Simulation summary

r2SCAN+D3(BJ) run on Ga7InSe5S3 (P3m1), biaxially strained by -1.5% in the (0001) plane finished: CBM effective mass = 0.59 m_e
OFR2 run on As2SeTe2 (R-3m) finished: CBM effective mass = 0.10 m_e
GLLB-SC run on Mg2Cd2SSe3 (P3m1) finished: CBM effective mass = 0.20 m_e
GLLB-SC run on Föppl-structure LiO, uniaxial [1-100] strain of +1.5%, laterally clamped finished: CBM effective mass = 1.02 m_e
r2SCAN+rVV10 run on GaB2N2P (Fmm2) finished: CBM effective mass = 0.36 m_e
TASK run on K2NiF4-type Ca2GeO4 finished: CBM effective mass = 0.49 m_e
r2SCAN+D3(BJ) run on C8H9FN2O3 (P-1) (remark: doubtful) finished: CBM effective mass = 4.51 m_e
LDA run on SrPdAs2O6 (R3m) finished: CBM effective mass = 0.85 m_e
LDA run on Ga3Y5N8 (C222) (remark: doubtful) finished: CBM effective mass = 0.35 m_e
PBEsol run on Ruddlesden–Popper Nb2SrLi2O7 (I4/mmm) finished: CBM effective mass = 0.40 m_e
PBEsol run on Ba4SbI5 (Immm) finished: CBM effective mass = 0.42 m_e
SCAN+rVV10 run on Pb2SrTe3 (P-3m1) finished: CBM effective mass = 0.19 m_e